## Na9 P1 Te3 [Pm-3m]
PBEsol results
me*: 0.18 mₑ

## Li1 Se2 V1 [R3m], under biaxial strain of +1.5% in the (0001) plane, other dimensions fixed
PBEsol results
remark: doubtful
me*: 1.05 mₑ

## Bi1 K4 Na2 Sb1 [P-6m2]
PBEsol results
remark: doubtful: the gap is so narrow that the bands may be inverted
me*: 0.07 mₑ

## AlTe [C2/m], on the lattice of GaTe
rev-vdW-DF2 results
remark: doubtful
me*: 0.38 mₑ

## weberite-type La3NbO7 [Pnma], (100) plane strained biaxially by +2.4%
PBEsol results
remark: doubtful
me*: 1.49 mₑ

## Ge2 O8 Si1 Sn1 [Cmmm], under uniaxial strain of -1.6% in the [010] direction
LDA results
me*: 0.26 mₑ

## C4 Cl6 [R-3m], pressurized to 4.5 GPa
rVV10 results
me*: 1.61 mₑ

## Cl5 H1 Si2 [P21/c]
rVV10 results
remark: doubtful
me*: 1.99 mₑ

## As1 Gd1 Hg1 O1 [P4/nmm]
v2-sregTM results
me*: 0.13 mₑ

## Y2SO6 [I-42m]
PBEsol results
me*: 1.05 mₑ

## Be2 S1 Te3 Zn2 [Pmm2], pressurized to 1 GPa
PBEsol results
me*: 0.35 mₑ

## Na6AsPS8 [Pm]
r²SCAN+rVV10 results
remark: doubtful
me*: 1.98 mₑ

## Cs2Rb2AgAuP2 [C2], +1.2% shear strain between [010] and [100]
r2SCAN results
me*: 0.47 mₑ

## Ta2O5 (tantalum pentoxide) [C2/m], (010) plane strained biaxially by -0.75%
PBEsol results
me*: 0.70 mₑ

## C16H6S6 [C2/c], pressurized to 0.5 GPa
HSE06+D3(BJ) results
me*: 2.70 mₑ

## C4H4N8O2 [P21/c], +2.4% [001] uniaxial strain, lateral dimensions fixed
HISS results
remark: doubtful
me*: 4.51 mₑ